LaNiRuGe2 [I-4m2], neutral Ge-on-Ni antisite, 25-atom cell, from the pure elements
functional: DFT-PBEsol
formation energy: 1.39 eV

Fe6Co4PdNi [P2/m, no. 10], neutral V_Co (site 2 of 2), 24-atom supercell, referenced to the pure elements
functional: PET-OMat-S (machine-learned potential)
formation energy: 1.47 eV

In5AlAs4Sb2 [P3m1, no. 156], neutral F_i, 36-atom supercell, referenced to the pure elements
functional: DFT-r2SCAN
formation energy: -2.65 eV

Hf4InN3 [P6_3/mmc, no. 194], neutral H_i, 48-atom supercell, referenced to the pure elements
functional: r2SCAN+SOC
remark: doubtful: it includes the strain energy of another functional's geometry
formation energy: 0.21 eV

γ′-Ni3Al [Pm-3m], neutral C interstitial, 32-atom cell, Ni-rich
functional: PET-OMat-S (machine-learned potential)
formation energy: -0.26 eV

Pd2AuSnSb [P3m1, no. 156], neutral Au_Sb, 30-atom supercell, referenced to the pure elements
functional: DFT-PBEsol
formation energy: 0.35 eV

TiPt3SSe7 [Cm, no. 8], neutral V_Se (site 3 of 7), 24-atom supercell, referenced to the pure elements
functional: SCAN+rVV10
remark: doubtful: it includes the strain energy of another functional's geometry
formation energy: 2.14 eV

LaNi4Cu [P-6m2, no. 187], neutral La_i, 36-atom supercell, referenced to the pure elements
functional: DFT-PBEsol
formation energy: 3.10 eV

CaSb3 [C2/m], neutral Sb interstitial, 32-atom cell, Sb-rich
functional: optB88-vdW
remark: doubtful: it includes the strain energy of another functional's geometry
formation energy: 1.66 eV

TaWMo2N4 [C2], neutral N vacancy (next to 3 Mo, 1 Ta and 2 W), 24-atom cell, from the pure elements
functional: DFT-r2SCAN
formation energy: 0.90 eV

Sc2NO [R-3m, no. 166], neutral V_O, 28-atom supercell, referenced to the pure elements
functional: DFT-PBEsol
formation energy: 6.29 eV

TlCdF2Cl [P4mm, no. 99], neutral H_i, 30-atom supercell, referenced to the pure elements
functional: rVV10
formation energy: 1.50 eV

Ba2CuGa3Ge4 [P-4m2, no. 115], neutral Ge_Ga (5-fold site), 30-atom supercell, referenced to the pure elements
functional: DFT-PBEsol
formation energy: 0.44 eV

Ba2Al3 [P-1, no. 2], neutral V_Al (site 1 of 2), 30-atom cell, Ba-rich growth conditions
functional: DFT-PBEsol
formation energy: 0.52 eV

CrPd14Ga [P4/mmm, no. 123], neutral V_Pd (site 2 of 5), 32-atom supercell, referenced to the pure elements
functional: DFT-r2SCAN
formation energy: 1.29 eV

Au4AgCu2Sn5 [P3m1, no. 156], neutral V_Sn (site 4 of 5), 36-atom supercell, referenced to the pure elements
functional: optPBE-vdW
remark: doubtful: it includes the strain energy of another functional's geometry
formation energy: 0.66 eV

ScIr2In [P4/mmm, no. 123], neutral V_Ir, 32-atom supercell, referenced to the pure elements
functional: vdW-DF-cx
remark: doubtful: it includes the strain energy of another functional's geometry
formation energy: 1.51 eV

ScPt3Al2 [P63/mmc], neutral Sc-on-Al antisite, 48-atom cell, from the pure elements
functional: DFT-HSE06
remark: doubtful: it includes the strain energy of another functional's geometry
formation energy: 0.18 eV

Ta7VC8 [P-1, no. 2], neutral v_Ta (site 4 of 4), 32-atom supercell, referenced to the pure elements
functional: DFT-HSE06
remark: doubtful: it includes the strain energy of another functional's geometry
formation energy: 4.96 eV

SrPd2Ga3 [P6/mmm], neutral Sr vacancy, 36-atom cell, from the pure elements
functional: DFT-PBEsol
formation energy: 3.30 eV

Zr2PtGa3 [P6_3/mmc, no. 194], neutral Zr_Pt, 36-atom supercell, referenced to the pure elements
functional: DFT-PBEsol
formation energy: 2.30 eV

Al2MnWO8 [Cmmm, no. 65], neutral Al_W, 48-atom supercell, referenced to the pure elements
functional: DFT-PBEsol
formation energy: 2.23 eV

BaBS3 [P1, no. 1], neutral V_S (site 1 of 6), 30-atom supercell, referenced to the pure elements
functional: DFT (LDA)
remark: doubtful: it includes the strain energy of another functional's geometry
formation energy: 2.40 eV

HfNbSn2S8, neutral V_Sn (site 2 of 2) in a sheet, 36-atom supercell, referenced to the pure elements
functional: SOGGA
remark: doubtful: it includes the strain energy of another functional's geometry
formation energy: 4.07 eV